First-principles data

## α-quartz O2Si, substitutional C on the O site next to Cu in an interstitial position, charge +2, spin 1/2, about C1 symmetry, nucleus: O with 2 Si at 1.68 to 1.69 Å and 1 Cu at 1.86 Å, 2.54 Å from the atom with the most spin
r2SCAN on HSE06 geometries results
remark: may be spin-contaminated
¹⁷O quadrupolar coupling constant C_Q: 5.79 MHz
local spin population from Voronoi analysis: -0.009 electrons

## breakup of surface-bound CH3OH into adsorbed CH3 and OH fragments on the (111) face of iridium already carrying 2.9 CH2CHCH2 per square nanometer, simulation cell of 1.03 nm² in the surface plane
rev-vdW-DF2 results
remark: this method missed its lab check on clean surfaces' barriers; the program warned about an electronic state; a lower path, on which other bonds change too, may exist
transition-state energy relative to the adsorbed reactant: 1.98 eV
E_TS − E(separately adsorbed products): 2.16 eV
apparent activation barrier, referenced to the gas-phase reactant: 1.47 eV

## hafnon (HfO4Si), substitutional F on the O site, spin magnetic moments of 1 and 0 μB in charge states 0 and -1, respectively
DFT (r2SCAN) results
remark: one charge is never the lowest (negative U); such values missed their lab check
Franck–Condon shift d_FC in charge state 0, from the geometry of charge state -1: 1.78 eV
Huang-Rhys parameter for charge state 0, from the relaxed geometry of charge state -1: 39
effective phonon energy at charge 0, 0/-1 configuration coordinate: 41 meV
Franck–Condon shift d_FC in charge state -1, from the geometry of charge state 0: 1.78 eV
Huang-Rhys parameter for charge state -1, from the relaxed geometry of charge state 0: 31
effective phonon energy at charge -1, 0/-1 configuration coordinate: 54 meV

## the aqueous cleavage of the Si-C bond of SiF3-CH2SiH3 (a cluster model of SiC or SiCO) by H3PO4, 3 further explicit waters, etchant at 1 mol/L, associative path
LC-ωPBE-D3(BJ)/SMD//B3LYP-D4 results
remark: this method missed its lab check; the change with temperature is unreliable
per-bond log10 TST rate (rate in s⁻¹) for 1 M etchant at T = 80 °C: -10.7
per-bond log10 TST rate (rate in s⁻¹) for 1 M etchant at T = 160 °C: -8.3

## vapor-phase protolysis VOCl3 + (CH3)2NNH2 -> VO(CH3N(CH3)NH)Cl2 + HCl
ωB97X-D3(BJ) results
V–N internuclear separation for the new bond in the first-listed product: 1.91 Å
MBO(V–N) for the new bond in the first product: 1.49
V Hirshfeld charge (first product): 0.41 e
length of the newly formed H–Cl bond in the second product: 1.28 Å
Mayer bond order (MBO) of the newly formed H–Cl bond in the second product: 0.99

## bare Pt(111), N atom (bonded to 3 Pt of the surface) of adsorbed atomic N, coverage 0.94 per nm²
PBEsol ΔSCF on r2SCAN+rVV10 geometries results
remark: not checked against measurements
E_B(N 1s) + Φ(adsorbate-free surface) − E_B(N 1s of N bonded to 3 H in gas-phase NH3): -1.95 eV

## fluorinated TiO2 anatase (001) carrying 4.7 atop F per square nanometre, after each of 0.8 O per square nanometre was replaced by 2 F, lateral cell area of 1.28 nm²
r2SCAN+rVV10 results
remark: a rebuilt layer, which a real surface needn't reach
broken back-bond count per simulation cell: 2

## orthorhombic Pca2₁ Hf0.5Zr0.5O2, on a (101) polar-phase template at 0% epitaxial strain, in its own energetically favored orientation, one Hf16Zr16O64 quasirandom configuration
DFT (r2SCAN) results
remark: not checked against measurements
shortest cell edge in the pseudocubic setting: 5.051 Å
median of the three pseudocubic lattice parameters: 5.078 Å
longest cell edge in the pseudocubic setting: 5.265 Å

## Ga-Zn-O in the amorphous phase (Ga:Zn at. ratio 2:1), O atom (bonded to 2 Ga and 1 Zn; 3.94 Å from the defect) at an O vacancy (charge +2; the missing O was bonded to 2 Ga and 1 Zn; nearest metals Zn at 1.8 Å, Ga at 2.1 Å, Ga at 2.6 Å, Zn at 3.0 Å and Ga at 3.3 Å)
DFT (r2SCAN) results
remark: such values missed their lab check; a learned potential made the glass
C_Q (e²qQ/h) of ¹⁷O: 3.99 MHz
η_Q: 0.27

## six-coordinate site of α-AlF3(01-12), reaction Al(CH3)* + 2 F* → Al vacancy + AlF2(CH3)(g) at a top Al atom (originally bonded to 6 F), lateral cell area of 1.92 nm²
r2SCAN+rVV10 results
remark: not checked against measurements
desorption energy of the volatile etch product: 5.36 eV

## Mo substituting for Al at the Σ5 (310)[001] symmetric tilt grain boundary in θ-CuAl2, with 1.1 solute atoms per square nanometre
DFT (r2SCAN) results
remark: not checked against measurements; may include another fault beside the boundary
E_seg at the most stable site vs. the same site type in bulk CuAl2 (negative if bound): -0.56 eV

## rhombohedral AlLaO3, substitutional Mg on the Al site next to H in an interstitial position, charge-state-specific ground-state geometry
DD-r2SCAN results
remark: not checked against measurements
transition level (0/-2) above E_v: 4.97 eV

## Si(100)-(2×1):F with one F on each dimer atom, etch step (*Si)2(*SiF)GeF + HF(g) → (*Si)2GeF2 + *SiHF (HF breaking the Ge-Si dimer bond; Ge in place of the reacting Si atom), lateral cell area of 1.18 nm²
rev-vdW-DF2//r2SCAN+rVV10 results
remark: r2SCAN+rVV10 missed its lab check on barriers
activation energy from the adsorbed state: 1.59 eV

## ferroelectric o-phase (Pca21) Hf0.5Zr0.5O2 (001) layer between two grounded O-terminated RuO2 (100) contacts, 8 cation planes thick, ordered alloy, rutile RuO2 strained to fit the film, abrupt single-domain model, polarization counted from cubic fluorite, with 1/2 O removed for each outermost cation at its top interface, polarized away from the top interface, at the interface that the polarization points toward
r2SCAN+rVV10 results
remark: not checked against measurements; the film reconstructed here
2D density of O(film)···Ru(electrode) close contacts: 7.6 per nm²
closest O(film)···Ru(electrode) contact: 1.87 Å
average contact length d_avg from oxygen in the film to ruthenium in the electrode: 2.03 Å
2D density of Zr(film)···O(electrode) close contacts: 6.3 per nm²
closest Zr(film)···O(electrode) contact: 2.01 Å
average contact length d_avg from zirconium in the film to oxygen in the electrode: 2.13 Å

## cubic CZr in Fm-3m, #225, dissolved Y, Δμ_i ≤ 0 and vacancy E_f ≥ 0 as the only bounds on the rich limits, no limits from other compounds
PBEsol on r2SCAN geometries results
remark: the same calculation in r2SCAN missed its lab check; this route is in doubt
equilibrium activation energy Q for diffusion via Zr vacancies in the Zr-rich limit, measured from its lowest-energy site: 11.73 eV
equilibrium E_a for Zr-vacancy-assisted diffusion from the ground-state site, C-rich: 10.76 eV

## single interstitial Mo atom in a-Hf2Si2O5N2, in the 0 charge state, mean over the most stable site of each cell
DD-PBE0 on r2SCAN geometries results
remark: not checked against measurements; a learned potential made the glass
solution energy with a gas-phase Mo atom as reference: -2.06 eV

## c-In2O3, substitutional Ag on the In site, charge-state-specific ground-state geometry
hybrid DFT (HSE06) results
remark: the supercell may bias an open shell's anisotropy; its two charges lie on unlike sites or axes; not checked against measurements
(+1/0) charge transition level above the VBM at -1.5% hydrostatic volume change: 0.871 eV
(+1/0) charge transition level above the VBM at +1.5% hydrostatic volume change: 0.769 eV
E_v-referenced +1/0 charge-state transition energy at -2% biaxial strain in the (001) plane, most favourable orientation: 0.855 eV
E_v-referenced +1/0 charge-state transition energy at +2% biaxial strain in the (001) plane, most favourable orientation: 0.720 eV
ε(+1/0) − E_VBM for the lowest-energy orientation under [110] uniaxial stress at -1% strain: 0.794 eV
ε(+1/0) − E_VBM for the lowest-energy orientation under [110] uniaxial stress at +1% strain: 0.772 eV

## β-Ga2O3 in C2/m, C on O's site next to interstitial H, on the O site with 3 Ga neighbours at a mean 1.91 Å, net spin 0 μB at charge +1 and 1 μB at charge 0, in a metastable form at charge +1
HISS results
remark: a lower electronic state was found; one charge is never the lowest (negative U); such values missed their lab check
vertical excitation energy from the defect level to the CBM, initial charge state 0: 4.87 eV

## Ga-Zn-O in the amorphous phase (Ga:Zn at. ratio 1:2), Ga atom (with a share of the trapped electrons; neighbours O at 1.86, 1.87 and 1.89 Å; nearest metal Ga at 2.62 Å; 1.69 Å from the defect) at an O vacancy (charge 0; the missing O was bonded to 3 Ga and 1 Zn; nearest metals Ga at 1.6 Å, Ga at 1.7 Å, Ga at 2.1 Å, Zn at 2.4 Å and Ga at 3.1 Å)
LAK on r2SCAN geometries results
remark: such values missed their lab check; a learned potential made the glass
⁷¹Ga quadrupole coupling constant (C_Q): 9.5 MHz
η_Q: 0.67

## nitrogen vacancy near the interface of silicon (001) with Si3N4, at a depth of 0.3 Å in amorphous Si3N4 from interface 1
DFT (r2SCAN) results
remark: one site in one model; shallow levels aren't counted; the carrier is trapped on other atoms nearby; the defect moves or rebonds away from this site
q(E_F = E_VBM), Si: 0.00 e
thermodynamically stable charge state for E_F at the Si CBM: -1 e

## ZrO2:Y (Pca2₁, 12.5% cation-site substitution, 3.12% of O sites vacant for charge balance), on a (111) polar-phase template at +2% epitaxial strain, in its own energetically favored orientation, one Zr28Y4O62 quasirandom configuration
DFT (r2SCAN) results
remark: not checked against measurements; the best-oriented polar phase is strongly distorted
shortest cell edge in the pseudocubic setting: 5.160 Å
median of the three pseudocubic lattice parameters: 5.195 Å
longest cell edge in the pseudocubic setting: 5.334 Å

## cubic W in Im-3m, #229, step along [-111] on the (211) surface, vicinal model: unreconstructed (734), single-height steps, terrace width = 15.6 Å
r2SCAN+rVV10 on rescaled PBEsol geometries results
remark: rough, as it depends on the slab's thickness; such dipoles came out smaller than the few measured ones
step dipole moment per repeat unit (positive when it reduces the work function): -0.023 D

## monolayer SnSSe on monolayer ZrSe2, S-Sn-Se from the bottom, in AbC CbA stacking, site order bottom to top, uppercase = anion, coherently strained layers
rev-vdW-DF2 results
remark: not checked against measurements; rough, as the gap is nearly or fully closed; sensitive to the choice of valence shells
relative energy ΔE (reference: AbC AcB stacking): 84.27 meV per unit cell
van der Waals gap (distance between facing atomic planes): 3.599 Å

## third transition state in the aqueous oxidation of the Si-Si bond of SiH2(SiH3)-SiH3 (a cluster model of silicon) by HO2⁻, no further explicit waters, etchant at 1 mol/L, multistep oxidation; at this point: Si-O forms, Si-Si breaks and O-O breaks
ωB97M-V/SMD//B3LYP-D4 results
Si-Si Wiberg bond order (bond to the leaving group): 0.65
net atomic charge of the silicon centre from intrinsic atomic orbitals: 0.55 e
leaving-silicon IAO charge: 0.29 e